compound  symmetry  case  method  remark  result
SnGeSi<sub>2</sub>O<sub>8</sub>  No. 1  +1.5% uniaxial strain along [001], other dimensions held  PBEsol  doubtful  directionally averaged hole effective mass (harmonic mean) 5.280 m₀
orthorhombic perovskite barium titanium oxide  -  -3% biaxial strain in the (001) plane, other dimensions held  PBE  -  ⟨d<sub>NN</sub>⟩ 2.054 Å; min. Ba–1NN distance 2.748 Å; longest Ba bond length in the first coordination shell 3.040 Å